First-principles data

ScI2Cl (C2/m); r2SCAN+rVV10; theoretical density: 3.91 g/cm3; energy relative to competing phases: 21 meV/atom; cohesive energy: 3.88 eV atom⁻¹
Ca3 N22 (Cmmm, orthorhombic); r²SCAN; theoretical density: 1.34 g/cm3; energy relative to competing phases: 63 meV/atom; cohesive energy: 4.64 eV atom⁻¹; density of states at the Fermi level: 0.46 per eV per atom
As2 N2 Zr3 (P-3m1, trigonal); GGA-PBEsol; theoretical density: 7.03 g/cm3; energy relative to competing phases: 280 meV/atom; density of states at the Fermi level: 0.41 per eV per atom
BGO (bismuth orthogermanate); r²SCAN; shear modulus of elasticity: 45 GPa; Young modulus: 108 GPa
Ba4 O10 Ru3 (Cmce, orthorhombic); r²SCAN; theoretical density: 6.69 g/cm3; energy relative to competing phases: -13 meV/atom; cohesive energy: 5.43 eV atom⁻¹
Mg1 N2 W1 (P31, trigonal); r²SCAN; bulk modulus: 239 GPa
PrRhGe2 (Cmcm), (131) surface; r²SCAN; WF: 3.96 eV
Al1 Be1 K1 Te3 (001) (C2/c, monoclinic); r2SCAN+rVV10; VBM depth below vacuum: 4.90 eV
Al1 N4 Ti3 (Pm-3m, cubic); r²SCAN; Wulff shape elongation: 1; equilibrium crystal shape (ECS) flatness: 1; area-averaged γ of the equilibrium crystal shape (ECS): 1.39 J m-2; E_f of a 5 nm nanoparticle: -1.576 eV atom⁻¹
Ba21 F12 O1 S8 Se6 (P-31m, trigonal); r²SCAN; ΔH_f: -3.06 eV atom⁻¹
lithium zirconium oxide (Fddd, orthorhombic); PBE0; ΔH_f: -2.82 eV atom⁻¹; vs experiment: Li2ZrO3 (C2/c): formation enthalpy -1760.2 kJ/mol (298.15 K)
Ag6 O8 Re2 Se1 Te1 (P21, monoclinic); r²SCAN; theoretical density: 5.81 g/cm3; energy relative to competing phases: 60 meV/atom; cohesive energy: 4.22 eV atom⁻¹
Cs4 Se3 Zn1 (P21/m, monoclinic); r²SCAN; ΔH_f: -1.25 eV atom⁻¹
Ga13 In14 P27 Sb2 (R3, rhombohedral); r2SCANh; net magnetic moment μ: 0.00 μB per atom
Co1 Ni3 Pt8 (0001) (P-3m1, trigonal), slab: large; r²SCAN; ΔE_F* (r2SCAN): 0.80 eV
ordered Mg0.75Zn0.25O (I4/mmm, tetragonal); HSE; atomic volume: 9.4 Å^3/atom
Cd2 Se3 Zn1 (Imm2, orthorhombic); HSE; atomic volume: 26.9 Å^3/atom
Bi2 In1 Li8 O12 Tl1 (P2, monoclinic); r²SCAN; net magnetic moment μ: 0.00 μB per atom
As2 Be1 Sr2 (Ibam, orthorhombic); DD-RSH-CAM with spin-orbit coupling; computed band gap: 1.44 eV
Hf2 Li2 N5 Sc2 (P-3m1, trigonal); r²SCAN; ΔH_f: -1.78 eV atom⁻¹
Ca1 Cd1 N4 Si2 (I-4, tetragonal); HSE; computed minimum vertical gap between the valence and conduction bands: 4.07 eV; computed band-gap energy (incl. SOC): 3.46 eV; theoretical density: 4.61 g/cm3; energy relative to competing phases: 84 meV/atom
In1 Sn4 Te2 (R-3m, rhombohedral); r²SCAN; ΔH_f: -0.17 eV atom⁻¹
Al2 In4 Mg1 P8 Si1 (101) (P2, monoclinic); r2SCAN+rVV10 (remark: may be polar); E_surf: 0.97 J m-2
magnesium aluminium oxide (Cm, monoclinic); HSE; computed minimum vertical gap between the valence and conduction bands: 7.06 eV
Al1 Cd1 Cu1 Te3 (Cm, monoclinic); DD-r2SCANH with spin-orbit coupling; computed band gap: 1.55 eV
Al6 Cd2 Te11 (P21, monoclinic); r2SCAN+rVV10; atomic volume: 32.2 Å^3/atom
Hf2PbN (P63/mmc); r²SCAN; shear modulus of elasticity: 64 GPa; Young modulus: 168 GPa
Cs1 Ga1 Sb4 (Pnma, orthorhombic); the study of doping limits (r2SCAN, against HSE06's band edges); p-type pinning energy relative to the VBM: -0.22 eV; upper limit of the Fermi level under n-type doping, measured down from the CBM: -0.51 eV
CeTh7O16 (R-3m); DD-r2SCANH with spin-orbit coupling; computed band gap: 3.99 eV
F3 Ga1 In5 O9 Tl1 (P1, triclinic); r2SCAN+rVV10; shear modulus of elasticity: 57 GPa; Young modulus: 152 GPa
Ge1 Pd1 S1 (Pca21, orthorhombic); r²SCAN; ΔH_f: -0.49 eV atom⁻¹
Ge8 Ir1 Pt7 Ti8 (Pm, monoclinic); r²SCAN; bulk modulus: 189 GPa